According to RPBE on r²SCAN geometries, the recoil ejection of Ti from the surface of initially bare TiN(100), with N replaced by O at 2.8 per nm² (outward normal recoil of Ti (3 Ti-N, 2 Ti-O surface bonds, depth 0.22 Å below the top atom), cell area 0.71 nm², 0 K) (remark: not checked against measurements; the free atom's calculated spin isn't the real one's) has an energy to remove a neutral Ti atom to infinity without relaxation of 7.76 eV.
According to ωB97M-V/C-PCM//B3LYP-D4, the NH$_3$-aided B-O hydrolysis step in the aqueous etching of borosilicate glass (cluster model B(OH)F-OSi(OH)$_3$) (associative attack at 1 molar etchant, with 3 more water molecules included explicitly) (remark: this method missed its lab check) has a Gibbs energy of activation at 25 °C taken as the largest increase from the reactants or any preceding minimum of 58.0 kJ/mol and a lg(k/s⁻¹) per bond from Eyring theory at 25 °C and c(etchant) = 1 mol/L of 2.6.
According to LDA, one monolayer of Sn$_2$STe in the SnS structure type, oriented with Sn,S above and Sn,Te below (uniform polarization reversal at fixed lattice) (remark: not checked against measurements; the gap closes away from the polar form, so it's sensitive to the k-mesh) has a FE switching barrier height of 53.22 meV per 4-atom cell.
At the r²SCAN+rVV10//rev-vdW-DF2 level, surface decomposition of AlF$_3$* to AlF$_2$* + F* on the Al termination of Ni$_2$Al$_3$(10$\bar{1}$1) (remark: the same calculation in rev-vdW-DF2 missed its lab check) shows a barrier height from the adsorbed reactant to the transition state of 0.85 eV and an apparent activation energy relative to the gas-phase reactant of -1.98 eV.
At the r²SCAN ΔSCF level, the Li-Sr pair (Li$_{\mathrm{i}}$–Sr$_{\mathrm{Hf}}$) in baddeleyite-type HfO$_2$ (charge -1, atom: Sr with 7 O at 2.28 to 2.51 Å, part of the defect) (remark: such values missed their lab check, which had only other elements) shows a Sr 3d XPS chemical shift vs. Sr on the Hf site (q = -2) of 0.30 eV, a Sr 3d initial-state CLS vs. Sr_Hf (q = -2) of 0.29 eV and a final-state contribution to the Sr 3d core-level shift relative to Sr on the Hf site in charge state -2 of 0.01 eV.
At the r²SCAN+rVV10 level, the reaction MoF6 → MoF5* + F* (dissociative adsorption) on Pt(111) clean surface (surface supercell of 1.07 nm²) (remark: not checked against measurements; a structure isn't fully relaxed; its electronic state is in doubt) shows an energy of adsorption before reaction, with negative values for bound states of -0.64 eV.
According to r²SCAN+rVV10//rev-vdW-DF2, the reaction CHCHCHC* → CCHCHC* + H* on Si-terminated hexagonal MoSi2(10-11) (remark: not checked against measurements) has a ΔE$_{rxn}$ (species adsorbed separately) of 0.11 eV.
At the r2SCAN level, TiO2 (I41/amd) (anatase structure, in shear on (001) along [010], other stresses relaxed) (remark: past the first instability in r2SCAN) shows a strain perpendicular to the slip plane at a shear strain of 21% of 5.7 %, a strain perpendicular to the slip plane at a shear strain of 24.5% of 7.0 %, a strain perpendicular to the slip plane at a shear strain of 26.2% of 7.8 % and a strain perpendicular to the slip plane at a shear strain of 28% of 8.8 %.
According to LC-ωPBE-D3(BJ)/SMD//B3LYP-D4, the aqueous cleavage of the Si-N bond of Si(SiH3)(NH2)2-NHSiH3 (a cluster model of silicon-rich nitride) by HF with H3O⁺ (explicit solvation by 3 extra waters, 1 molar etchant in preassociated form, associative channel) (remark: this method missed its lab check; probably overstates the barrier, as another protonated group would leave first; ωB97M-V's Si-N barriers are far below those from measured etch rates) has a maximum Gibbs energy rise from the reactants or any on- or off-path minimum to a later transition state at 25 °C of 38.5 kJ/mol and a log10 of the reaction rate per bond in 1/s from the Eyring equation at 25 °C with the preassociated etchant complex at 1 M of 6.0.
At the r²SCAN-D4//ωB97X-D3(BJ) level, the post-reaction complex of the gas-phase protolysis HfF$_4$ + HBr → HfBrF$_3$ + HF (calculated as a singlet) (remark: not checked against measurements) shows an enthalpy relative to the separated reactants at 298 K of -15.2 kJ/mol.
According to r2SCAN, orthorhombic ZrO$_2$ (space group Pbca, antipolar) (+2% biaxial strain relative to the polar phase's (011) plane, lowest-energy orientation for this phase) (remark: not checked against measurements) has a shortest lattice parameter of the pseudocubic cell of 5.046 angstrom, an intermediate edge length of the pseudocubic cell of 5.117 angstrom and a longest pseudocubic lattice parameter of 5.392 angstrom.
According to DD-PBE0 on HSE06 geometries, the F-F pair (F$_{\mathrm{O}}$–F$_{\mathrm{O}}$) in ordered Hf$_{0.5}$Zr$_{0.5}$O$_2$ (Pc, no. 7) (polar orthorhombic phase, Hf and Zr in alternate (001) planes, charge -1, spin 1/2, on the O site with 1 Hf and 2 Zr at a mean 2.11 Å and the O site with 1 Hf and 2 Zr at a mean 2.11 Å, about C1 symmetry, nucleus: Zr with 6 O at 2.09 to 2.55 Å and 1 F at 2.14 Å, 3.31 Å from the atom with the most spin) (remark: this charge is never the stable one) has a net unpaired spin inside the atomic Voronoi polyhedron of 0.162 electrons.
According to r2SCAN, Ti at the bcc W Σ5 (310)[001] symmetric tilt GB (solute coverage of one atom per 0.79 nm²) (remark: not checked against measurements) has a ΔE$_{seg}$,FS from substitutional bulk W, minimum-energy site on either fracture surface, negative if bound of -0.84 eV.
According to r²SCAN+rVV10, the band of the Si-O stretch of O bonded to Ge and Si (mixed with the bend of OH bonded to Ge; Ge-O stretch of O bonded to Ge and Si; 2 modes per cell) at the reacting site before the step Ge-O-H* + HfCl4 → Ge-O-HfCl3* + HCl (earlier: GeCl4 binds at O-H and loses Cl as HCl, then H2O replaces the grafted group's Cl with OH, releasing HCl (three times)) on α-cristobalite SiO2(101) with 4.9 single silanols per nm² (1.6 nm² cell) (remark: such values missed their lab check in r2SCAN+rVV10) has a harmonic wave number of the lowest-energy mode in the band of 1108 cm^-1, a harmonic frequency ω of the band's highest-frequency mode of 1139 cm^-1, a harmonic frequency ω seen with the IR field perpendicular to the surface plane of 1132 cm^-1 and a harmonic vibrational frequency (E ∥ surface) of 1114 cm^-1.
At the DD-PBE0 on HSE06 geometries level, Zr on La's site in hexagonal La2O3 (P-3m1) (charge 0, spin 1/2, about Cs symmetry, nucleus: Zr with 5 O at 2.06 to 2.17 Å, part of the defect and with the most spin) (remark: not checked against measurements; this charge is never the stable one) shows a quadrupole interaction constant eQV_zz/h for zirconium-91 of -66.9 MHz.
According to ωB97M-V//r²SCAN+rVV10, the ligand transfer F* + BI3 → I* + BFI2, which hands I to a top Zn atom (originally bonded to 4 F and 1 O) on fluorinated ZnO(10$\bar{1}$0) in the wurtzite structure, 11.9×10¹⁴ F/cm² (cell area 1.34 nm²) (remark: not checked against measurements; the surface is metastable, as it has a lower form) has an energy of adsorption before the reaction step (negative if bound) of -1.48 eV, a ΔE from separated reactants to adsorbed products, prior to desorption of -1.63 eV and a reaction energy from the separated reactants to the separated products, in the surface's lowest form found of -1.69 eV.